Calculated properties

| formula | space group | case | functional | remark | LTC at 300 K with the defect modelled solely by its mass difference ΔM [W m⁻¹ K⁻¹] |
|---|---|---|---|---|---|
| 3C-SiC | #216 | point defect Cr(Si), q = +2, defect density 1×10²⁰ cm⁻³, without phonon-carrier scattering | PBEsol (partly with r2SCAN force constants) + T-matrix and Boltzmann transport | the same calculation in r2SCAN missed its lab check on dopants that give free carriers; may not be converged in the phonon mesh; from a small supercell, whose images affect the defect strongly | 325 |